Simulation summary

Crystal, Theory, Remark, "ETS − EIS, with the reactants adsorbed separately as the initial state [eV]"
CHCHCHCO* + O* → CCHCHCO* + OH* on Ru(0001), optB88-vdW//rev-vdW-DF2, the same calculation in rev-vdW-DF2 missed its lab check, 1.52
reaction Mo((CH3)3CN)* + O* → Mo(CH3C(CH2)(CH3)N)* + OH* on Mo(321), optB88-vdW//rev-vdW-DF2, the same calculation in rev-vdW-DF2 missed its lab check, 1.79